Compound  Case  Theory  Remark  Result
Ta(110) with 3.3×10¹⁴ cm⁻² F adsorbed on the terrace  etch step *TaF2 + *F → TaF3(g) (the Ta is an adatom, and takes F from the terrace), simulation cell with a 1.23 nm² cross-section parallel to the surface  transition-state theory on RPBE//r²SCAN+rVV10  not checked against measurements; the products lie above the transition state  log10 of the rate constant of crossing the barrier in s⁻¹ (25 °C) -5.1; log10 of the rate constant of crossing the barrier in s⁻¹ (250 °C) 2.5; log10 of the rate constant of crossing the barrier in s⁻¹ (600 °C) 6.6
clean Ge(001)-(2×1)  reaction Si4H10(g) → Si2H5* + Si2H5* (dissociative adsorption; the two halves go to facing atoms of two dimer rows) at whichever two nearby dimer atoms give the lowest path (bare Ge and bare Ge), cell cross-section 2.56 nm² parallel to the surface  transition-state theory on r²SCAN+rVV10  this method missed its lab check on barriers; a lower path may exist  log10 of the rate constant of crossing the barrier in s⁻¹ (from the adsorbed state, 300 °C) 5.1; log10 of the rate constant of crossing the barrier in s⁻¹ (from the adsorbed state, 400 °C) 6.3; log10 of the rate constant of crossing the barrier in s⁻¹ (from the adsorbed state, 500 °C) 7.1
clean GaP(001)-2×4 with mixed dimers  reaction Ga(C2H5)3(g) → Ga(C2H5)2* + C2H5* (dissociative adsorption; Ga(C2H5)2 goes to the P atom and C2H5 to the Ga atom) at the two atoms of one dimer (bare Ga and bare P), 2.36 nm² cell  transition-state theory on HSE06-D3(BJ)//r²SCAN+rVV10  r2SCAN+rVV10 missed its lab check on barriers  log10 of the rate constant of crossing the barrier in s⁻¹ (from the adsorbed state, 400 °C) 10.0; log10 of the rate constant of crossing the barrier in s⁻¹ (from the adsorbed state, 550 °C) 10.6; log10 of the rate constant of crossing the barrier in s⁻¹ (from the adsorbed state, 700 °C) 11.0
otherwise clean mixed-dimer InP(001)-(2×4) surface  reaction C(CH3)3* → H* + CH2C(CH3)2(g) (β-hydride elimination; the group's β H atom goes to a surface P atom that is bonded to its site) at the two atoms of one dimer (In-C(CH3)3 and bare P), cell cross-section 2.77 nm² parallel to the surface  transition-state theory on HSE06-D3(BJ)//r²SCAN+rVV10  not checked against measurements  log10 of the rate constant of crossing the barrier in s⁻¹ (400 °C) 4.9; log10 of the rate constant of crossing the barrier in s⁻¹ (550 °C) 6.3; log10 of the rate constant of crossing the barrier in s⁻¹ (700 °C) 7.4